First-principles data

Within PBEsol+D3(BJ), the (110) surface plane of orthorhombic ordered In0.5Ga0.5As0.5Sb0.5 in P2221 (film thickness 4.3 Å) is found to have an IP of 4.94 eV.

Within HSE06, the (110) surface plane of orthorhombic Ba2CdAsBi in Cmc21 (film thickness 4.6 Å) is found to have an IP of 3.08 eV.

The (11-20) surface plane of rhombohedral ordered In0.6Ga0.4P0.2Sb0.8 in R3m (film thickness 8.8 Å) was studied in HSEsol (remark: doubtful: this k-mesh is coarse for a metal), where its IP equals 5.06 eV.

The (110) surface plane of orthorhombic AgScSrSSe2 in Cmcm (film thickness 7.7 Å) was studied in MS1, where its IP equals 4.94 eV.

A neutral O vacancy (next to 2 Pt and 1 Sn) in a sheet of SnPtO4 (36-atom cell) was studied in r²SCAN+D3(BJ)-ATM (remark: doubtful), where its IP equals 7.49 eV.

Within AM05, a slab model of the (110) surface of SnSe (film thickness ~8 Å) is found to have an IP of 4.47 eV.

The (11-20) surface plane of rhombohedral ZrLa2CaO6 in R-3 (film thickness 11.9 Å) was studied in HSE06, where its IP equals 6.17 eV.

Within vdW-DF2, the (110) surface plane of tetragonal PbSr3Te4 in P4/mmm (film thickness 9.8 Å) is found to have an IP of 4.78 eV.

The (11-20) surface plane of rhombohedral ordered Cd0.4Zn0.6S0.4Te0.6 in R3m (film thickness 8.4 Å) was studied in HISS, where its IP equals 6.19 eV.

Within r²SCAN, the (001) surface of ZrF4 in P21/c (15.3 Å film) is found to have an IP of 10.45 eV.

A two-dimensional structure of orthorhombic InSbTe3 in Pnma (4-layer) was studied in r²SCAN+D3(BJ), where its IP equals 5.06 eV.

A two-dimensional structure of In2Sb4Se4Te5 was studied in r²SCAN (remark: doubtful), where its IP equals 5.31 eV.

The (110) surface plane of tetragonal SnS2 in I-42d (film thickness 10.1 Å) was studied in PBEsol, where its IP equals 6.47 eV. In experiments on SnS2 (P-3m1), the ionisation energy is 6.44 eV (single crystal, 300 K, slight surface contamination, possible band bending, XPS).

The (010) surface plane of monoclinic ordered Cd0.5Hg0.5S0.25Te0.75 in Cm (film thickness 4.5 Å) was studied in PBEsol, where its IP equals 5.31 eV.

The (100) surface plane of tetragonal AlAg2BSe4 in I-4 (film thickness 11.5 Å) was studied in HSE06, where its IP equals 6.13 eV.

A slab model of the (11-20) surface of InAgSe2 (approximately 9 Å thick, indexed in the unit cell of the ordered structure) was studied in PBEsol, where its IP equals 5.45 eV.

The (100) surface plane of tetragonal MgLiCsS2 in I-4m2 (film thickness 6.2 Å) was studied in HSEsol, where its IP equals 5.02 eV.

The (11-20) surface plane of hexagonal NiRbBr3 in P63/mmc (film thickness 7.2 Å) was studied in PBEsol (remark: not the ground state), where its IP equals 5.20 eV.

Within r²SCAN+rVV10, the (110) surface plane of orthorhombic SrKBr3 in Cmcm (film thickness 12.6 Å) is found to have an IP of 6.66 eV.

The (100) surface of CsMgBi in P4/nmm (10.0 Å film) was studied in PBEsol, where its IP equals 3.12 eV.

The (010) surface plane of monoclinic ordered PbSe0.5Te0.5 in C2/m (film thickness 11.1 Å) was studied in HSE06, where its IP equals 4.79 eV.

Within HSE06, the (100) surface of HfAsP in P4/nmm (3.6 Å film) is found to have an IP of 5.40 eV.

Within PBEsol, the (100) surface plane of monoclinic CsSbF4 in C2 (film thickness 3.8 Å) is found to have an IP of 6.80 eV.

Within r²SCAN+SOC, the (110) surface plane of tetragonal Bi2SnZn in I-42d (film thickness 4.6 Å) is found to have an IP of 4.40 eV.

The (11-20) surface plane of rhombohedral CuGdO2 in R-3m (film thickness 5.4 Å) was studied in r²SCAN, where its IP equals 3.42 eV.

The (110) surface of rock-salt GaN in Fm-3m (13.4 Å film) was studied in HSE06, where its IP equals 5.25 eV. As measured, GaN (P63mc) has an ionisation energy of 7.5 eV (p-type; sum of electron affinity and band gap).

Within HSE06, the (010) surface plane of monoclinic VLaOSe2 in C2/m (film thickness 3.9 Å) is found to have an IP of 5.62 eV.

Within r²SCAN+D3(BJ)-ATM, the (001) surface plane of monoclinic Au2CsF7 in C2/c (film thickness 6.3 Å) is found to have an IP of 8.19 eV.

The (010) surface of MgZn2S3 in Imm2 (11.6 Å film) was studied in LDA, where its IP equals 6.67 eV.

A neutral vacant tellurium site (site 1 of 3) in a sheet of ordered Sb2Se1.5Te1.5 (20 atoms/cell) was studied in PBEsol (remark: doubtful), where its IP equals 4.85 eV.

Within r²SCAN+D4, the (11-20) surface plane of rhombohedral ordered BaS0.25Se0.75 in R-3m (film thickness 11.5 Å) is found to have an IP of 3.90 eV.

The (010) surface plane of monoclinic CuAuCs2Se2 in C2/m (film thickness 10.8 Å) was studied in PBEsol, where its IP equals 2.08 eV.